First-principles data

| Compound | Space group | System | Theory | Remark | Result |
|---|---|---|---|---|---|
| LuNbCo4 | F-43m | - | DFT (r2SCAN) | doubtful: the cells may be in different spin or electronic states, so their differences needn't come from the stated change | formation energy per atom 0.0 eV/atom |
| ordered Ta0.5Nb0.5S2 | R3m | 1 + 1 superlattice | r²SCAN+rVV10 | doubtful: it includes the strain energy of another functional's geometry | formation energy per atom -1.3 eV/atom |
| Ca2SnPbAsP | Pm | 2 + 2 superlattice | DFT (r2SCAN) | - | K_0 46 GPa |
| ordered Ba0.5Sr0.5Pb2 | P2/m | 1 + 1 superlattice | PET-OMAD-S (machine-learned potential) | doubtful: it relaxed to a cell whose proportions differ from the given one's by over 8% | formation energy per atom -0.4 eV/atom |
| LuScSe4 | P4mm | 1 + 1 superlattice | DFT (r2SCAN) | - | density of states within about 0.4 eV of the Fermi energy 0.151 states/eV per atom |
| NaTbSe2 | R-3m | - | PBE0 | - | total magnetic moment per atom 1.5 μ_B/atom |
| chalcopyrite magnesium germanium arsenide | - | - | DFT (PBEsol) | - | electron effective mass m* 0.07 m_0 |
| Ga2RuIr | Fm-3m | - | RPA@r²SCAN | - | formation energy per atom -0.5 eV/atom |
| Sc3Ru2Fe | P4/mmm | - | MACE-MPA-0 (machine-learned potential) | - | G_H 51.38 GPa; E_VRH 134.4 GPa; elastic tensor component C11 221.8 GPa; elastic tensor component C12 65.82 GPa; elastic tensor component C13 68.64 GPa; elastic tensor component C33 200.8 GPa |
| Pd2Pt2SiGe | P3m1 | 1 + 1 superlattice | DFT (PBEsol) | - | average volume per atom 15 Å³ per atom |
| Ti6ZnSn | P4/mmm | 1 + 1 superlattice | DFT (r2SCAN) | - | density of states within about 0.4 eV of the Fermi energy 1.196 states/eV per atom |
| CoPdNi6Ge4 | P4mm | 2 + 2 superlattice | DFT (PBEsol) | - | average volume per atom 12 Å³ per atom |
| ZrTiSi | P4/nmm | 1 + 1 superlattice | DFT (LDA) | - | density of states within about 0.4 eV of the Fermi energy 0.761 states/eV per atom |
| Li4Ag | I4/m | - | MS-PBEl | - | average volume per atom 17 Å³ per atom |
| NbNi2 | Immm | - | rMS-RPBEl | - | density of states within about 0.4 eV of the Fermi energy 0.740 states/eV per atom |
| LuOBr | - | sheet, two layers, parallel, Br over O | DFT (LDA) | - | E_vac − E_CBM 3.7 eV |